First-principles data

Compound; Space group; System; Method; γ_surf [J/m^2]
monoclinic Pb₆S₅Te; P2/m; (110) slab, 7.3 Å thick; MACE-MPA-0 (machine-learned potential); 0.25